First-principles data

When Ti_i diffusion in bixbyite O3Y2 (+4 charge state) is calculated with DFT-r2SCAN (remark: r2SCAN's barrier changed by -0.51 eV from the smaller supercell to the larger, so it may not be converged in the cell's size; this method missed its lab check), the 3D migration barrier is 1.83 eV.

We ran r2SCAN+U on a (01-11)-oriented surface of aluminum chromium oxide Al4Cr2O9 (space group No. 165) (terminated by a half-occupied layer of O, with Al, a half-occupied layer of O and O beneath, from the bulk band edges) and found that its ionization potential (IP) is 6.31 eV.

When a (010)-oriented surface of strontium tantalum oxide SrTa2O6 (space group No. 12) (SrTa2O6-terminated, with SrTa2O6 beneath) is calculated with DFT-r2SCAN, the E_surf is 1.02 J/m².

We ran r2SCAN+rVV10 with HSE06 band edges on Pr on Ba's site in Ba2MgAs2 (space group Cmc21) (site 4a at 0 0.04 0, in the growth that favours it most) and found that its energy of defect formation with the Fermi level at the gap centre is -0.07 eV.

We ran DFT-HSE06 on Ge_As in AsIrSb (space group No. 14) and found that its (0/−) level relative to the valence band maximum is 0.00 eV and its (0/−) level's depth below the conduction band minimum is 1.27 eV.

When N_O in AgAsMgO4 (space group No. 82) is calculated with r2SCAN with HSE06 band edges (remark: further charges may be stable), the unpaired-spin count for q = 0 is 1 and the unpaired-spin count for q = -1 is 0.00.

We ran r2SCAN+rVV10 on the platinum chromium sulfide Pt2CrS6 (space group No. 12) and found that its net spin moment is 0.27 μ_B/atom.

When F on S's site in I-Cu2WS4 (space group I-42m) (in the growth that favours it most) is calculated with r2SCAN+rVV10 with HSE06 band edges, the energy of formation for net charge +1 with the electron chemical potential at the VBM is 0.82 eV, the energy of formation for net charge 0 with the electron chemical potential at the VBM is 2.12 eV and the energy of formation for net charge -1 with the electron chemical potential at the VBM is 4.29 eV.

When a (001)-oriented B9Cs4S9 surface (space group No. 2) (Cs-terminated, with S beneath, from the bulk band edges) is calculated with DFT-HSE06, the ionization potential (IP) is 4.55 eV.

We ran r2SCAN+rVV10 on a random alloy of WS1.485Te0.515 (space group R3m) and found that its average W–S nearest-neighbor distance is 2.41 angstrom and its average W–Te nearest-neighbor distance is 2.71 angstrom.

We ran r2SCAN with HSE06 band edges on V_Zn in O3SeZn (space group No. 62) and found that its unpaired-spin count for q = +2 is 2, its unpaired-spin count for q = -1 is 1 and its unpaired-spin count for q = -2 is 0.00.

We ran r2SCAN+rVV10 with HSE06 band edges on N_Te in Nb2SiTe4 (space group No. 14) (site multiplicity 4, Wyckoff letter e, coordinates 0.38 0.52 0.62) and found that its unpaired-spin count for q = 0 is 1 and its unpaired-spin count for q = -1 is 0.00.

When V_Sm in rubidium samarium oxide RbSmO2 (space group No. 166) is calculated with r2SCAN with HSE06 band edges, the zero-phonon transition energy for electron capture by the q = -2 defect is 3.04 eV, the relaxation energy E_rel (electron capture, initial charge -2) is 1.02 eV, the average vibrational quantum for electron capture by a centre of charge -2 is 35 meV, the Huang–Rhys factor S (lower bound, electron capture, q = -2) is 29.0, the classical barrier for nonradiative electron capture in the -2 charge state is 1.00 eV and the luminescence band maximum for radiative capture of an electron by the defect with charge -2 is 2.02 eV.

When O vacancy in kyawthuite (BiSbO4) (space group C2/c) (site 8f at 0.1 0.09 0.96) is calculated with r2SCAN with HSE06 band edges (remark: further charges may be stable), the zero-phonon energy for hole capture at a centre of charge 0 is 2.37 eV, the reorganization energy for hole capture by the q = 0 defect is 1.28 eV, the average phonon energy for hole capture in charge state 0 is 34 meV, the crossing-point barrier for nonradiative multiphonon hole capture by the center in charge state 0 is 0.23 eV, the PL peak position for radiative hole capture by the 0 charge state is 1.09 eV and the emission FWHM at room temperature for hole capture in charge state 0 is 0.65 eV.

When H_i in β-N4Si3 is calculated with r2SCAN with HSE06 band edges, the (+/−) level relative to the valence band maximum is 3.35 eV and the (+/−) level's depth below the conduction band minimum is 2.42 eV.

When PSSe3Y (space group No. 2) is calculated with r2SCAN+rVV10, the layer thickness d (between outermost atomic centres) is 5.56 angstrom, the center-to-center distance between adjacent layers in the bulk is 7.02 angstrom and the closest interlayer contact distance is 3.65 angstrom.

When the (001) surface of EuCuIn4 (space group Cmcm) (ending in In over In and In and, on the other side, ending in EuCuIn over In) is calculated with DFT-r2SCAN, the avg. surface energy γs is 0.86 J/m² and the mean direction-averaged surface stress (tensile positive) is 0.4 N/m.

When langasite-type Ba3Ga3O14Si2Ta is calculated with DFT-r2SCAN, the ΔE_hull is 0.0 meV atom⁻¹, the cohesive energy Ec is 6.03 eV per atom, the mass density is 5.48 g cm⁻³ and the spin-orbit-corrected formation energy per atom is -2.913 eV per atom.

When a C_P-V_In pair in ZB InP is calculated with DFT-HSE06 (remark: C_P–v_In can rearrange into a lower defect; v_In can rearrange into a lower defect), the pairing energy (Fermi energy at the conduction band edge, > 0 is attractive) is -0.65 eV.

We ran r2SCAN+rVV10 with HSE06 band edges on Sn on In's site in CuIn3P2Te2 (space group P-4m2) (site 1d at 0 0 0.5, in the growth that favours it most) and found that its energy of defect formation with the Fermi level at the gap centre is 0.60 eV.

When the (100) surface of Na3OCl (space group Pm-3m) (ending in Na2O over NaCl, from the bulk band edges) is calculated with DFT-r2SCAN, the CBM depth below vacuum is 1.67 eV.

We ran r2SCAN+rVV10 with HSE06 band edges on Li_Cd in cadmium zinc telluride CdZnTe2 (space group No. 156) (under the most favorable growth conditions for the defect) and found that its energy of defect formation with the Fermi level at the gap centre is -0.05 eV.

We ran DFT-HSE06 on Mg_Li in lithium magnesium osmium hydride LiMg4Os2H13 (space group No. 194) (remark: further charges may be stable) and found that its (+/0) level relative to the valence band maximum is 4.19 eV and its (+/0) level's depth below the conduction band minimum is 0.40 eV.

We ran r2SCAN+U on a random solid solution of SrxCa1−xV3O7 (x = 0.375) (space group No. 62) and found that its formation energy per atom is -2.71 eV per atom.